Calculated properties

We ran PBEsol on Cu3Bi intermetallic (Pmmn) and found that its ΔHf is 0.14 eV atom⁻¹.
We ran SevenNet-0 (machine-learned potential) on the vanadium cadmium nitride V3CdN2 (P6_3/mmc) and found that its ΔHf is -0.72 eV atom⁻¹.
When MoCo7 (Pmmm) is calculated with PBEsol, the ΔHf is 0.08 eV atom⁻¹.
We ran MACE-MPA-0 (machine-learned potential) on WMn2Ni intermetallic (P4/mmm) and found that its ΔHf is -0.03 eV atom⁻¹.
When the cesium cobalt bromide CsCoBr3 (Pm-3m) is calculated with PBEsol (remark: not the ground state), the ΔHf is -0.94 eV atom⁻¹.
When CaAsS3 (R-3) is calculated with r²SCAN+rVV10 (remark: doubtful: it includes the strain energy of another functional's geometry), the ΔHf is -1.04 eV atom⁻¹.
When Pt3AgIn2 intermetallic (P4/mmm) is calculated with WC (remark: doubtful: it includes the strain energy of another functional's geometry), the ΔHf is -0.29 eV atom⁻¹.
When the barium zinc silicide BaZn3Si (P4/nmm) is calculated with r²SCAN+rVV10, the ΔHf is -0.18 eV atom⁻¹.
When Cd2Mg2SeTe3 (P3m1) is calculated with PBEsol, the ΔHf is -0.66 eV atom⁻¹.
We ran r2SCAN on SnC8Si3 (P3m1) (remark: doubtful: it includes the strain energy of another functional's geometry) and found that its ΔHf is 0.57 eV atom⁻¹.
When YRu3AlSn intermetallic (P6_3/mmc) is calculated with LDA, the ΔHf is -0.17 eV atom⁻¹.
We ran RPA@PBEsol on Co7Cu intermetallic (Fm-3m) (remark: doubtful: it includes the strain energy of another functional's geometry) and found that its ΔHf is 0.07 eV atom⁻¹.
We ran TPSS on the manganese chromium tin oxide MnCr2SnO6 (R3) (remark: doubtful: it includes the strain energy of another functional's geometry) and found that its ΔHf is -1.82 eV atom⁻¹.
We ran RPA@r²SCAN on Ti2TaIr intermetallic (P4/mmm) and found that its ΔHf is -0.49 eV atom⁻¹.
We ran HSE06 on Rh5Ni3 intermetallic (I-4m2) (remark: doubtful: it includes the strain energy of another functional's geometry) and found that its ΔHf is -0.05 eV atom⁻¹.
We ran SCAN+rVV10 on Li2CdGeSe2Te2 (Ama2) (remark: doubtful: it includes the strain energy of another functional's geometry) and found that its ΔHf is -0.57 eV atom⁻¹.
We ran r2SCAN on Zn2Ga3AlIn2 (Immm) and found that its ΔHf is 0.15 eV atom⁻¹.
When Pt4Ni5 intermetallic (I4/m) is calculated with PBEsol, the ΔHf is 0.03 eV atom⁻¹.
We ran PBEsol on Ta2V3Rh intermetallic (R-3m) and found that its ΔHf is -0.27 eV atom⁻¹.
We ran optB88-vdW on Ta3NbW2Pt2 intermetallic (Pmm2) (remark: doubtful: it includes the strain energy of another functional's geometry) and found that its ΔHf is -0.30 eV atom⁻¹.
When Pb3CdS2Se2 (R3m) is calculated with r2SCAN, the ΔHf is -0.66 eV atom⁻¹.
When LaTlInSbSe4 (P2/m) is calculated with SCAN (remark: doubtful: it includes the strain energy of another functional's geometry), the ΔHf is -0.92 eV atom⁻¹.
When SrPtCuGa2 (P4/nmm) is calculated with r²SCAN+D3(BJ)-ATM, the ΔHf is -0.65 eV atom⁻¹.
When BaSrNb4O12 (P2/m) is calculated with PBEsol, the ΔHf is -2.97 eV atom⁻¹.
We ran r²SCAN-L on HMgOF (Pmn2_1) (remark: doubtful: it includes the strain energy of another functional's geometry) and found that its ΔHf is -2.54 eV atom⁻¹.
We ran PET-OMat-S (machine-learned potential) on CoAg2Sn4 intermetallic (C2/m) and found that its ΔHf is -0.03 eV atom⁻¹.
We ran HSE06 on Pb3Hg2S4Te (R3m) (remark: doubtful: it includes the strain energy of another functional's geometry) and found that its ΔHf is -0.29 eV atom⁻¹.
When Sr2CdZnO2S2 (P3m1) is calculated with BLYP, the ΔHf is -2.07 eV atom⁻¹.
When MoAg intermetallic (Pmma) is calculated with LDA (remark: doubtful: it includes the strain energy of another functional's geometry), the ΔHf is 0.48 eV atom⁻¹.
When MgPt2Al intermetallic (P4/mmm) is calculated with PET-OMAD-S (machine-learned potential), the ΔHf is -0.95 eV atom⁻¹.
We ran MACE-MPA-0 (machine-learned potential) on CdIn2GeAs4 (I-42m) and found that its ΔHf is -0.17 eV atom⁻¹.
When Co3FeNi2 intermetallic (P3m1) is calculated with MACE-MPA-0 (machine-learned potential), the ΔHf is 0.03 eV atom⁻¹.